First-principles data

rev-vdW-DF2//r2SCAN+rVV10 gives the reaction [C5H7O2]* + Ru(cymene)(chd) → [C5H7O2]Ru(cymene)* + chd (Ru(cymene)(chd) = (1,3-cyclohexadiene)(p-cymene)ruthenium) at a full inhibitor layer of acetylacetone (enol) (bound by Hacac → C5H7O2* + ½ H2; 2.5 per nm²), less one molecule per cell, on pristine Ru(0001) (simulation cell cross-section 1.57 nm²) (remark: not checked against measurements; a spectator ligand has slipped on or left its metal; other bonds change too) an overall energy change of reaction from isolated reactants to isolated products of 0.33 eV.
r2SCAN+rVV10 gives the reaction Mo(NMe2)4 → C8H23MoN4* + H* (by C-H scission; Mo(NMe2)4 = tetrakis(dimethylamido)molybdenum) at a full inhibitor layer of acetylacetone (enol) (bound by Hacac → C5H7O2* + ½ H2; 3.3 per nm²), less one molecule per cell, on pristine Mo(110) (simulation cell cross-section 1.54 nm²) (remark: not checked against measurements) an E(adsorbed products) − E(separated reactants) of -1.07 eV.